DFT results

Zr4PdZn (space group P4/mmm) by r2SCAN -> average partial charge on palladium by Bader partitioning -1.53 e, average partial charge on zinc by Bader partitioning -1.17 e
Ca$_{3}$CuNi$_{2}$O$_{16}$P$_{4}$ (space group C2/c, No. 15) by r2SCAN+U -> average partial charge on calcium by Bader partitioning 1.68 e, average partial charge on copper by Bader partitioning 1.27 e, average partial charge on nickel by Bader partitioning 1.39 e, average partial charge on phosphorus by Bader partitioning 3.87 e, average partial charge on oxygen by Bader partitioning -1.54 e
Ni2Zn (space group Pnma) by r2SCAN -> average partial charge on nickel by Bader partitioning -0.14 e, average partial charge on zinc by Bader partitioning 0.27 e
Hf$_{2}$MgNb (space group P4/mmm, No. 123) by r2SCAN -> average partial charge on magnesium by Bader partitioning 1.17 e, average partial charge on hafnium by Bader partitioning -0.07 e, average partial charge on niobium by Bader partitioning -1.03 e
CaMg6Zn6 (space group Immm) by r2SCAN -> average partial charge on calcium by Bader partitioning 1.27 e, average partial charge on magnesium by Bader partitioning 1.34 e, average partial charge on zinc by Bader partitioning -1.47 e
InPtRuZr (space group I$\bar{4}$m2, No. 119) by r2SCAN -> average partial charge on zirconium by Bader partitioning 1.71 e, average partial charge on ruthenium by Bader partitioning -0.82 e, average partial charge on platinum by Bader partitioning -1.38 e, average partial charge on indium by Bader partitioning 0.49 e
SnTi$_{2}$Zn$_{2}$ (space group Cmmm, No. 65) by r2SCAN -> average partial charge on titanium by Bader partitioning 1.04 e, average partial charge on zinc by Bader partitioning -0.61 e, average partial charge on tin by Bader partitioning -0.85 e
AgBr$_{6}$K$_{2}$Sn (space group I4/m, No. 87) by r2SCAN+rVV10 -> average partial charge on potassium by Bader partitioning 0.88 e, average partial charge on silver by Bader partitioning 0.56 e, average partial charge on tin by Bader partitioning 1.39 e, average partial charge on bromine by Bader partitioning -0.62 e
Zr4Pt2In5 (space group P2/m) by r2SCAN -> average partial charge on zirconium by Bader partitioning 1.46 e, average partial charge on platinum by Bader partitioning -1.70 e, average partial charge on indium by Bader partitioning -0.48 e
Hf$_{6}$NbZn$_{5}$ (space group Immm, No. 71) by r2SCAN -> average partial charge on hafnium by Bader partitioning 1.05 e, average partial charge on niobium by Bader partitioning -0.84 e, average partial charge on zinc by Bader partitioning -1.10 e
Ba$_{2}$Ga$_{3}$In$_{4}$Sn (space group P$\bar{4}$m2, No. 115) by r2SCAN -> average partial charge on barium by Bader partitioning 1.26 e, average partial charge on indium by Bader partitioning -0.18 e, average partial charge on gallium by Bader partitioning -0.46 e, average partial charge on tin by Bader partitioning -0.43 e
CoRb$_{2}$Rh$_{2}$S$_{4}$ (space group Fmmm, No. 69) by r2SCAN -> average partial charge on rubidium by Bader partitioning 0.82 e, average partial charge on cobalt by Bader partitioning 0.68 e, average partial charge on rhodium by Bader partitioning 0.26 e, average partial charge on sulfur by Bader partitioning -0.71 e
AgAu5 (space group Cm) by r2SCAN -> average partial charge on silver by Bader partitioning 0.27 e, average partial charge on gold by Bader partitioning -0.05 e
GeH$_{2}$O$_{4}$Sr (space group I$\bar{4}$2d, No. 122) by r2SCAN -> average partial charge on strontium by Bader partitioning 1.68 e, average partial charge on germanium by Bader partitioning 2.43 e, average partial charge on oxygen by Bader partitioning -1.34 e, average partial charge on hydrogen by Bader partitioning 0.64 e
CaY2Ga2 (space group P4/mbm) by r2SCAN -> average partial charge on calcium by Bader partitioning 1.19 e, average partial charge on yttrium by Bader partitioning 1.41 e, average partial charge on gallium by Bader partitioning -1.97 e
C$_{6}$H$_{4}$N$_{2}$O$_{10}$Zn (space group C2/c, No. 15) by r2SCAN+rVV10 -> average partial charge on zinc by Bader partitioning 1.43 e, average partial charge on carbon by Bader partitioning 0.75 e, average partial charge on oxygen by Bader partitioning -0.91 e, average partial charge on nitrogen by Bader partitioning 0.32 e, average partial charge on hydrogen by Bader partitioning 0.64 e
Ga$_{5}$Sr$_{2}$Zn$_{3}$ (space group P$\bar{4}$m2, No. 115) by r2SCAN -> average partial charge on strontium by Bader partitioning 1.36 e, average partial charge on zinc by Bader partitioning -0.32 e, average partial charge on gallium by Bader partitioning -0.35 e
Cu$_{3}$InPd$_{6}$ (space group P2$_{1}$/m, No. 11) by r2SCAN -> average partial charge on palladium by Bader partitioning -0.26 e, average partial charge on copper by Bader partitioning 0.25 e, average partial charge on indium by Bader partitioning 0.81 e
AgCrO$_{7}$P$_{2}$ (space group P2$_{1}$/c, No. 14) by r2SCAN+U -> average partial charge on silver by Bader partitioning 0.75 e, average partial charge on chromium by Bader partitioning 2.02 e, average partial charge on phosphorus by Bader partitioning 3.89 e, average partial charge on oxygen by Bader partitioning -1.51 e
C$_{8}$H$_{10}$MnN$_{12}$ (space group P$\bar{1}$, No. 2) by r2SCAN+rVV10 -> average partial charge on manganese by Bader partitioning 1.52 e, average partial charge on carbon by Bader partitioning 0.69 e, average partial charge on nitrogen by Bader partitioning -0.79 e, average partial charge on hydrogen by Bader partitioning 0.24 e
O$_{5}$TaV (space group P4/n, No. 85) by r2SCAN -> average partial charge on tantalum by Bader partitioning 3.06 e, average partial charge on vanadium by Bader partitioning 2.34 e, average partial charge on oxygen by Bader partitioning -1.08 e
Al$_{2}$Au$_{2}$U (space group P4/nmm, No. 129) by r2SCAN -> average partial charge on uranium by Bader partitioning 1.60 e, average partial charge on gold by Bader partitioning -2.46 e, average partial charge on aluminum by Bader partitioning 1.66 e
O$_{12}$Pu$_{3}$Rb$_{5}$ (space group P$\bar{6}$2m, No. 189) by r2SCAN+U -> average partial charge on rubidium by Bader partitioning 0.87 e, average partial charge on plutonium by Bader partitioning 2.67 e, average partial charge on oxygen by Bader partitioning -1.03 e
MgNpO$_{6}$Th (space group P$\bar{3}$1c, No. 163) by r2SCAN+U -> average partial charge on magnesium by Bader partitioning 1.76 e, average partial charge on thorium by Bader partitioning 2.86 e, average partial charge on neptunium by Bader partitioning 2.82 e, average partial charge on oxygen by Bader partitioning -1.24 e